H interstitial in amorphous In-Si-O (In:Si = 14:1), charge +1, as a hydroxyl whose O is bonded to In at 2.15 Å, In at 2.15 Å, In at 2.62 Å, with the next O 1.56 Å from H by DFT-r2SCAN (remark: a learned potential made the glass; this method's wavenumbers just missed their lab check) => harmonic ν(O-H) 2786 cm-1, r(O–H) 1.013 Å, H Bader charge 0.63 e